Simulation summary

Q: What does DFT-r2SCAN give for spinel zinc aluminum selenide?
A: The calculated density is 4.87 g/cm³, the signed distance to the hull of all other phases (positive above) is 42 meV per atom and the cohesive energy per atom is 3.63 eV per atom.
In experiments on it, the density is 4.84 g/cm³ (spinel, metastable high-pressure phase, X-ray density).

Task: estimate the BEEF-vdW result for ScNbF₇ in P4₂nm.
Answer: calculated density 3.49 g/cm³

Q: What does DFT-PBEsol give for ordered PtSn₀.₅Si₀.₅ in P2₁/m?
A: The calculated density is 12.78 g/cm³, the signed distance to the hull of all other phases (positive above) is 47 meV per atom and the DOS at EF is 0.35 per eV per atom.

Task: estimate the DFT-r2SCAN result for Ba₃Lu₄O₉ in R3.
Answer: calculated density 8.07 g/cm³, signed distance to the hull of all other phases (positive above) -12 meV per atom and cohesive energy per atom 6.55 eV per atom

Q: What does r2SCAN+rVV10 give for La₁₂W₄O₂₅Cl₁₀ in P1?
A: The calculated density is 6.38 g/cm³, the signed distance to the hull of all other phases (positive above) is 40 meV per atom and the cohesive energy per atom is 6.58 eV per atom.

Task: estimate the DFT-r2SCAN result for Mg₃Zn₁₆AlO(OH)₂₀F₁₉ in P1.
Answer: calculated density 4.37 g/cm³

Task: estimate the DFT-r2SCAN result for Mn₂AlB in Cmcm.
Answer: calculated density 5.47 g/cm³, signed distance to the hull of all other phases (positive above) 96 meV per atom, cohesive energy per atom 4.35 eV per atom and DOS at EF 0.47 per eV per atom

Q: What does r2SCAN+rVV10 give for Sr₂IrZn in R3m?
A: The calculated density is 5.62 g/cm³, the signed distance to the hull of all other phases (positive above) is -20 meV per atom, the cohesive energy per atom is 3.60 eV per atom and the DOS at EF is 0.83 per eV per atom.

Task: estimate the r2SCAN+rVV10 result for RbMg₂AsI₂ in P4̄m2.
Answer: calculated density 3.71 g/cm³, signed distance to the hull of all other phases (positive above) 112 meV per atom and cohesive energy per atom 2.83 eV per atom

Task: estimate the DFT-r2SCAN result for WTc₄CoIr₂ in Amm2.
Answer: calculated density 15.13 g/cm³, signed distance to the hull of all other phases (positive above) 101 meV per atom, cohesive energy per atom 6.62 eV per atom and DOS at EF 0.73 per eV per atom

Task: estimate the DFT-r2SCAN result for Na₂Mg₂NiGa₄Al₁₈Ti₂O₄₁ in Cm.
Answer: calculated density 3.94 g/cm³, signed distance to the hull of all other phases (positive above) 55 meV per atom and cohesive energy per atom 6.00 eV per atom

Task: estimate the DFT-r2SCAN result for KNi₂₀N₄ in P4/mmm.
Answer: calculated density 6.78 g/cm³, signed distance to the hull of all other phases (positive above) 92 meV per atom, cohesive energy per atom 4.46 eV per atom and DOS at EF 0.73 per eV per atom

Q: What does DFT-r2SCAN give for YUO₄ in R3̄m?
A: The calculated density is 8.44 g/cm³, the signed distance to the hull of all other phases (positive above) is -25 meV per atom and the cohesive energy per atom is 7.28 eV per atom.

Q: What does DFT-r2SCAN give for MoNi₂₀Zn₂B₆ in F4̄3m?
A: The calculated density is 8.64 g/cm³, the signed distance to the hull of all other phases (positive above) is 3 meV per atom, the cohesive energy per atom is 5.04 eV per atom and the DOS at EF is 0.53 per eV per atom.

Task: estimate the DFT-r2SCAN result for Y2ScPd3 in Cmcm.
Answer: calculated density 7.14 g/cm³, signed distance to the hull of all other phases (positive above) 17 meV per atom, cohesive energy per atom 4.99 eV per atom and DOS at EF 0.70 per eV per atom

Q: What does DFT-r2SCAN give for AlB2-type scandium diboride in P6/mmm?
A: The calculated density is 3.67 g/cm³, the signed distance to the hull of all other phases (positive above) is -465 meV per atom, the cohesive energy per atom is 6.36 eV per atom and the DOS at EF is 0.28 per eV per atom.
As measured, it has a density of 3.665 g/cm³ (AlB2 type, calculated from lattice constants, X-ray).

Q: What does DFT-r2SCAN give for Zn₁₂Sn₅Si₇N₂₄ in C2?
A: The calculated density is 5.75 g/cm³, the signed distance to the hull of all other phases (positive above) is 33 meV per atom and the cohesive energy per atom is 4.35 eV per atom.

Task: estimate the DFT-r2SCAN result for Sc9V6C14 in C2/m.
Answer: calculated density 4.40 g/cm³, signed distance to the hull of all other phases (positive above) 12 meV per atom, cohesive energy per atom 6.53 eV per atom and DOS at EF 0.34 per eV per atom

Q: What does DFT-r2SCAN give for LuAP in Ia3̄?
A: The calculated density is 7.39 g/cm³, the signed distance to the hull of all other phases (positive above) is 43 meV per atom and the cohesive energy per atom is 6.86 eV per atom.
Measurements on LuAlO3 (perovskite, Pnma) find a density of 8.34 g/cm³ (single crystal).

Task: estimate the r2SCAN+rVV10 result for TeO2 in P212121.
Answer: calculated density 5.67 g/cm³ and cohesive energy per atom 3.79 eV per atom
When TeO2 (P41212) is measured, the cohesive energy is 241.8 kcal/mol, or 3.495 eV per atom. When TeO2 (paratellurite, P41212) is measured, the density is 6 g/cm³ (293 K).

Task: estimate the DFT-r2SCAN result for AlV₂O₄ in P2/m.
Answer: calculated density 4.73 g/cm³, signed distance to the hull of all other phases (positive above) 187 meV per atom, cohesive energy per atom 6.12 eV per atom and DOS at EF 0.16 per eV per atom

Task: estimate the r2SCAN+rVV10 result for Nd₂SeS₂ in Pnma.
Answer: calculated density 5.86 g/cm³ and signed distance to the hull of all other phases (positive above) -10 meV per atom

Task: estimate the r2SCAN+rVV10 result for Mg3HgBe4Te8 in P-4.
Answer: calculated density 5.02 g/cm³, signed distance to the hull of all other phases (positive above) 32 meV per atom and cohesive energy per atom 3.22 eV per atom

Q: What does r2SCAN+rVV10 give for NaSnP in P3̄m1?
A: The calculated density is 3.79 g/cm³, the signed distance to the hull of all other phases (positive above) is 19 meV per atom and the cohesive energy per atom is 3.09 eV per atom.